First-principles data

- Rb2KAu3Bi2 (space group R-3m), at 3 GPa: r²SCAN (remark: doubtful) mean electronic dielectric constant ε∞ 11.18, n_avg (long-wavelength limit, mean over directions) 3.343